## orthorhombic Al₁₆Pd₉Sr₂ in Immm, #71
r²SCAN results
electrons per atom (filled shells, Pd 4d): 9.3
band centre from the Fermi level (filled shells, Pd 4d): -4.19 eV
electrons per atom (filled shells, Al 3p): 2.2
band centre from the Fermi level (filled shells, Al 3p): -3.59 eV

## monoclinic Mg(IO₃)₂·4H₂O in P2₁/c, #14
r2SCAN+rVV10 results
mean Bader basin volume (Mg): 4.6 Å³
mean Bader basin volume (H): 1.6 Å³
mean Bader basin volume (I): 17.7 Å³
mean Bader basin volume (O): 16.5 Å³